First-principles data

Q: What does r²SCAN-D4/SMD//B3LYP-D4 give for the reaction of GeF₃-NHGe(OH)₃ (a model cluster for the oxidized germanium nitride surface) with H₂O₂ in water that breaks the Ge–N bond without O–O cleavage (3 extra explicit H2O, [etchant] = 1 M, associative pathway) (remark: this method missed its lab check)?
A: The Gibbs energy of the reactant complex relative to the separated reactants (25 °C) is 16.0 kJ/mol, the Gibbs energy of the first transition state relative to the separated reactants (Ge-O forms, 25 °C) is 24.4 kJ/mol, the Gibbs energy of the first intermediate relative to the separated reactants (adduct, 25 °C) is -9.7 kJ/mol, the Gibbs energy of the second intermediate relative to the separated reactants (adduct, 25 °C) is -20.5 kJ/mol, the Gibbs energy of the third transition state relative to the separated reactants (2 H transfers, 25 °C) is -17.3 kJ/mol and the Gibbs energy of the third intermediate relative to the separated reactants (adduct, 25 °C) is -40.5 kJ/mol.

Task: estimate the PBEsol on r²SCAN geometries result for the recoil ejection of W from the surface of surface obtained by adding 3.5 O atoms per nm² to bare W(110) (outward normal kick, W site with 10 W-W and 1 W-O bonds to the surface, 1.15 Å down from the uppermost atom, 0.85 nm² surface cell at 0 K) (remark: the same calculation in r2SCAN missed its lab check on differences between elements' cohesive energies; the free atom's calculated spin isn't the real one's).
Answer: frozen-atom removal energy (to take neutral W far away with every atom frozen) 11.86 eV

Q: What does r²SCAN+rVV10 give for a ferroelectric Pca2_1 Hf₀.₅Zr₀.₅O₂(111) film sandwiched between Ru(0001) electrodes under short-circuit conditions (6 cation planes thick, ordered alloy, hcp Ru strained to fit the film, abrupt single-domain model, polarization counted from cubic fluorite, with Hf in place of all the outermost cations at its top interface, at the top electrode) (remark: this method missed its lab check; includes any change in the interface's bonding)?
A: The change in the electron barrier on polarization switching (pointing away from the electrode minus toward it) is -0.17 eV and the effective screening length is -0.021 Å.

Task: estimate the harmonic transition-state theory on r²SCAN+rVV10//rev-vdW-DF2 result for the fragmentation of surface-bound Co(CO)₃(NO) into Co(CO)₃ and NO adsorbates on Si-terminated CoSi₂(111) after preadsorption of 5.4 × 10¹⁴ N atoms/cm² (simulation cell of 1.12 nm² in the surface plane) (remark: the same calculation in rev-vdW-DF2 missed its lab check on clean surfaces' barriers; the surface itself rearranges; the layer rearranges into a higher form than its reference, and a lower one may exist; the layer has a lower arrangement that the search missed; the barrier may be too high, as the path starts above the reactants' lowest state; the saddle has no imaginary mode on a rigid slab; may include a further rebuilding of the surface; the layer is metastable).
Answer: log10 of the forward rate constant in s⁻¹ (200 °C) 6.0, log10 of the forward rate constant in s⁻¹ (300 °C) 7.0 and log10 of the forward rate constant in s⁻¹ (400 °C) 7.8

Task: estimate the DD-PBE0 on HSE06 geometries result for a substitutional Be impurity at the Al site in corundum (Al₂O₃) (charge 0, spin 1/2, about C1 symmetry, nucleus: Al with 6 O at 1.86 to 2.00 Å, 2.0 Å from the atom with the most spin) (remark: the isotropic part lacks core polarization).
Answer: isotropic ²⁷Al hyperfine coupling a -11.5 MHz and axial ²⁷Al hyperfine coupling b (A∥ = a + 2b) 1.00 MHz

Task: estimate the RPBE result for Zr→Al substitution (Zr in place of Al) at the Σ3 (111)[11̄0] symmetric tilt GB in CsCl-structure IrAl (solute coverage of one atom per 0.62 nm²) (remark: not checked against measurements; the fracture surfaces are metastable).
Answer: Rice-Wang change in the work of separation per solute atom (negative if embrittling) (solute at its most stable site on either fracture surface) 0.83 eV

Task: estimate the r2SCAN result for an H atom (of a hydroxyl; nearest O at 0.977 and 1.99 Å; its O has Zn at 1.94 Å (which has 4 O), Zn at 2.14 Å (5 O), In at 2.45 Å (4 O)) at interstitial H (charge -1; as a hydroxyl; nearest metals Zn at 2.4 Å, Zn at 2.9 Å, In at 2.9 Å, Zn at 2.9 Å and In at 3.0 Å) in amorphous In-Zn-O with In:Zn = 1:3 (remark: such values missed their lab check, which had only other elements; a learned potential made the glass; it may ionize in a larger cell; metals trap two of the electrons, and in HSE06 such forms are almost never as stable as charge +1; includes a lasting rearrangement of the glass).
Answer: quadrupole coupling C_Q of ²H 0.264 MHz and field-gradient asymmetry η 0.03

Q: What does RPBE ΔSCF on r²SCAN+rVV10 geometries give for a C atom (bonded to H, 2 C and Ru, and to Pd of the surface) of intact adsorbed Ru(EtCp)2 on Pd(111) (clean surface) (surface coverage 0.95 nm⁻²) (remark: its lab check passed, but had no case like this; partly dissociated, with a bond stretched by over 18%)?
A: The core-level C 1s binding energy (from the Fermi level, calibrated to one measured line) is 284.34 eV.